Within PBEsol on rescaled r²SCAN geometries, the Ta-O pair (Ta on Ru's site and interstitial O) in Ru (P63/mmc) (96-site supercell) (remark: not checked against measurements; only an order of magnitude, with no vibrational entropy) is found to have a log₁₀ K_pair at 100 °C (dilute-limit equilibrium ratio of pair concentration to the product of isolated-solute concentrations, all per host atom) of 8.2 and a log₁₀ K_pair at 400 °C (dilute-limit equilibrium ratio of pair concentration to the product of isolated-solute concentrations, all per host atom) of 4.8.